DFT results

BaSrMnTe<sub>3</sub> (barium strontium manganese telluride) in Pnma
functional: r2SCAN+rVV10
number of electrons in occupied 5p states per Ba atom: 6.0
occupied Ba 5p band center relative to the valence band maximum: -12.92 eV
number of electrons in occupied 3d states per Mn atom: 5.4
occupied Mn 3d band center relative to the valence band maximum: -2.93 eV
number of electrons in occupied 5s states per Te atom: 1.8
occupied Te 5s band center relative to the valence band maximum: -10.18 eV

Fe<sub>6</sub>RhPt intermetallic in P4/mmm
functional: r²SCAN
reflectivity at 450 nm: 52 %
reflectivity at 550 nm: 56 %
reflectivity at 633 nm: 59 %
reflectivity at 650 nm: 59 %

Os4Al13 in C2/m
functional: r²SCAN
single-crystal elastic constant C46: -14.5 GPa

TaNb2AlB8 in P6/mmm
functional: r²SCAN
nearest-neighbour B–B distance: 1.76 Å
minimum aluminum–boron bond distance d<sub>min</sub>: 2.39 Å
minimum niobium–boron bond distance d<sub>min</sub>: 2.41 Å
minimum tantalum–boron bond distance d<sub>min</sub>: 2.42 Å